Simulation summary

PBE predicts that the (010) surface of HfZr2TiO8 [Cmmm] (10.3 Å film) has an electron affinity χ of 5.26 eV.
LDA predicts that the (11-20) face of rhombohedral CdPbSSe [R3m, No. 160] (d_slab = 4.0 Å) has an electron affinity χ of 3.65 eV.
HSE06@PBE predicts that the (100) face of orthorhombic Al4GaP5 [Imm2, No. 44] (d_slab = 5.8 Å) has an electron affinity χ of 4.99 eV.
PBE gives the (11-20) face of rhombohedral AgCl2Li [R-3m, No. 166] (d_slab = 5.6 Å) an electron affinity χ of 3.04 eV.
LDA predicts that the (100) face of ramsdellite MnO2 [Pnma, No. 62] (d_slab = 4.5 Å) (remark: not the ground state) has an electron affinity χ of 6.50 eV. Measurements on MnO2 (β, P42/mnm) find an electron affinity of 5.29 eV (pyrolytic, high vacuum after heat treatment).
LAK gives the (11-20) face of wurtzite CdS [P6_3mc, No. 186] (d_slab = 6.2 Å) an electron affinity χ of 3.86 eV. Experimentally, CdS (P63mc) has an electron affinity of 4.5 eV (n-type).
WC gives the (001) face of rock-salt MgS [Fm-3m, No. 225] (d_slab = 10.4 Å) an electron affinity χ of 2.62 eV.
PBE predicts that the (110) face of tetragonal AgGaS2 (d_slab = 4.0 Å) has an electron affinity χ of 3.68 eV.
PW91 gives the (010) surface of SnSiO4 [Cmmm] (6.4 Å film) an electron affinity χ of 5.75 eV.
PBE predicts that the (110) face of tetragonal BCa3N3 [P4/mmm, No. 123] (d_slab = 12.6 Å) has an electron affinity χ of 2.03 eV.
PBE+D3(BJ) gives a (11-20) thin film of AlBN2 (thickness ≈ 9 Å, indexed as {110} in the underlying cubic cell, As substituted for the outermost N) an electron affinity χ of 3.55 eV.
PBE predicts that the (101) face of bct C [I4/mmm, No. 139] (H-passivated thin film, t = 4.3 Å) has an electron affinity χ of 0.99 eV.
HSE06 gives the (11-20) face of CuPt-ordered AsIn2Sb (d_slab = 6.7 Å) an electron affinity χ of 4.33 eV.
HSEsol gives the (110) surface of KI [Pm-3m] (15.4 Å film) an electron affinity χ of 1.83 eV. Experiment gives KI (Fm-3m) an electron affinity of 1.1 eV.
rev-vdW-DF2 predicts that a 2D slab of rhombohedral SSeSnZn [R3m, No. 160] (2L) (remark: doubtful) has an electron affinity χ of 4.17 eV.
PBEsol predicts that the (010) surface of Ga2AlAs3 [Imm2] (6.0 Å film) has an electron affinity χ of 5.05 eV.